DFT results

optB88-vdW run on GeSb2Se2Te2, nanosheet (remark: doubtful) finished: ionization potential = 6.06 eV
GGA-PBEsol run on LiSc2NbO6 [Pm] finished: mean distance from Sc to its 5 nearest neighbours = 2.080 Å
PW91 run on AgAl3, (010) film, about 12 Å thick ({110} on the underlying cubic axes) finished: work function = 4.24 eV
GGA-PBEsol run on RhAl3 (1 1 1) [Pm-3m, cubic], 4.4 Å thick finished: surface energy = 1.02 J/m²
LAK run on Ta3SbN4O4 [Cm, monoclinic] (remark: doubtful) finished: mean electron effective mass = 0.94 electron masses
PBE0 run on YScSi2O7 [C2, monoclinic] finished: calculated band gap = 7.65 eV
GGA-PBEsol run on W4Mo (0001) [R-3m, rhombohedral], 4.5 Å thick finished: mean distance to the nearest neighbour = 2.478 Å, distance between the film's outermost nuclei = 3.154 Å, shortest distance between two atoms = 2.421 Å
GGA-PBE run on TiPtSi2 (0 1 0) [Pmc2_1, orthorhombic], 18.7 Å thick finished: mean distance to the nearest neighbour = 2.424 Å, distance between the film's outermost nuclei = 18.16 Å, shortest distance between two atoms = 2.364 Å